According to HSEsol, tetragonal TiAu4 (space group I4/m, No. 87) (biaxially strained by +1% in the (001) plane) has a volume of 16.4 Å³/atom.
At the LDA level, SnSi5Ge6 (space group P3m1) shows a calculated band gap of 0.00 eV.
At the r2SCAN+rVV10 level, tetragonal WPtCu (space group I4mm, No. 107) shows a calculated band gap of 0.00 eV.
At the MACE-MPA-0 (machine-learned potential) level, orthorhombic TiSiGe (space group Fdd2, No. 43) (+2% uniaxial deformation along [100]) shows an energy relative to the unstrained cell of 3.943 meV/atom and a uniaxial stress, positive in tension of 4.098 GPa.
According to r2SCAN+D3(BJ), monoclinic C18H12N2O2 (space group C2, No. 5) (at a pressure of 2 GPa) (remark: without LO-TO splitting) has a highest zone-center phonon frequency of 3265 cm-1.
At the r²SCAN level, Li2MgBr4 (space group Cmmm) (+1.6% uniaxial strain along [010], other dimensions held) shows an energy relative to the unstrained cell of 0.621 meV/atom and a uniaxial stress, positive in tension of 0.535 GPa.
According to SevenNet-l3i5 (machine-learned potential), tetragonal Hf2Ge (space group I4/mcm, No. 140) (biaxially strained by +1.6% in the (110) plane) has a volume of 19.8 Å³/atom.
According to GGA-PBEsol, Ru2Ge (space group P63/mmc) has a density of 11.10 g/cm³, a mean distance to the nearest neighbour of 2.511 Å, a lattice constant a of 4.267 Å, a lattice constant c of 5.215 Å and a mean distance from the Ru site to its first shell of neighbours of 2.720 Å.
At the MGGAC level, PtZn2Ge (space group P63/mmc) (+1.5% biaxial strain in the (0001) plane) shows a density of states within about 0.2 eV of the Fermi level of 0.169 states/eV per atom.
According to GGA-PBEsol, tetragonal TaAu6Sb (space group P4/mmm, No. 123) has a formation energy of 0.08 eV/atom.
According to r²SCAN, orthorhombic In6NSb5 (space group Pmm2, No. 25) has a volume of 31.1 Å³/atom.
At the r²SCAN level, Y4Rh2Co2BC (space group I4/mmm) (-1.5% uniaxial strain along [001], other dimensions held) shows a net magnetic moment of 0.21 μB/atom.
At the GGA-PBEsol level, orthorhombic Hf3Co4Ge4 (space group Immm, No. 71) shows a volume of 14.3 Å³/atom.
According to AM05, Zr4BN3 (space group Pm-3m) (at 8 GPa) has a calculated band gap of 0.00 eV.
According to PET-OMat-S (machine-learned potential), orthorhombic Sn2BiSbSe5 (space group Cmc2_1, No. 36) has a formation energy of -0.29 eV/atom.
According to r²SCAN, triclinic ordered PbSn0.5Si1.5C3 (space group P1, No. 1) has a density of states within about 0.4 eV of the Fermi level of 0.093 states/eV per atom.
At the PET-OMat-S+D3(BJ) (machine-learned potential) level, triclinic C16H11ClO (space group P1, No. 1) (+2.25% uniaxial deformation along [010]) shows an energy relative to the unstrained cell of 0.165 meV/atom and a uniaxial stress, positive in tension of 0.159 GPa.
At the MACE-MPA-0 (machine-learned potential) level, hexagonal NaGaAsH (space group P6_3mc, No. 186) shows a volume of 19.0 Å³/atom.
According to PET-OMat-S (machine-learned potential), orthorhombic BeHgCuTe3 (space group Imm2, No. 44) has a volume of 27.6 Å³/atom.
According to HSE06+BSE, monoclinic HfPtSSe3 (space group Cm, No. 8) has a median energy of the optical transitions of 3.358 eV.
At the r2SCAN+D3(BJ) level, C6H2F4O2 (space group P21/c) shows a mean electron effective mass of 0.62 m_e.
At the SevenNet-0 (machine-learned potential) level, monoclinic RuPdPt6Ge4 (space group Pm, No. 6) shows a shear modulus (Hill average) of 11.20 GPa, a Young's modulus (Hill average) of 32.85 GPa, a Poisson's ratio (Hill average) of 0.467, a longitudinal speed of sound in a polycrystal of 3.476 km/s, a transverse speed of sound in a polycrystal of 0.871 km/s and an elastic Debye temperature of 118.4 K.
According to MACE-MPA-0 (machine-learned potential), tetragonal Ba2HfSe4 (space group I4/mmm, No. 139) has an elastic constant C44 of 19.38 GPa, a highest zone-centre vibration of the computed cell of 260.8 cm⁻¹, a Poisson's ratio (Hill average) of 0.290, a longitudinal speed of sound in a polycrystal of 3.735 km/s, a transverse speed of sound in a polycrystal of 2.031 km/s and an elastic Debye temperature of 213.4 K.
According to HSEsol, Cd5S2Se2Te (space group P1) has a calculated band gap of 0.32 eV.
According to r²SCAN, cubic MgZrCo2 (space group Fm-3m, No. 225) (biaxially strained by +1.5% in the (110) plane) has a density of states within about 0.2 eV of the Fermi level of 0.310 states/eV per atom, a mean Fermi velocity of 3.214 10⁵ m/s, an energy relative to the unstrained cell of 5.233 meV/atom and a mean in-plane stress, positive in tension of 3.930 GPa.
At the HSE level, Cu2ZnSiTe4 (space group P1) shows a calculated band gap of 0.93 eV. When Cu2ZnSiTe4 (tetragonal, I-42m) is measured, the band gap is 1.47 eV.
According to HSE, trigonal ordered Sr0.5Ca0.5O (space group P-3m1, No. 164) has a formation energy of -2.74 eV/atom.
According to rev-vdW-DF2, Ni2Cu2Al3 (space group I4mm) (+2.4% biaxial strain in the (001) plane, other dimensions held) has a density of states within about 0.2 eV of the Fermi level of 0.346 states/eV per atom.
According to BLYP, Ta5Al6 (space group Cmmm) has a calculated band gap of 0.00 eV.
At the LDA level, rhombohedral InGa2Al3Sb6 (space group R3, No. 146) shows a volume of 28.8 Å³/atom.
According to GGA-PBEsol, Al3BAs4 (space group Cm) (remark: doubtful: two programs disagree under PBEsol) has a volume of 20.4 Å³/atom.
According to GGA-PBEsol, InAl3P3As (space group P3m1) has an elastic Debye temperature of 398.9 K.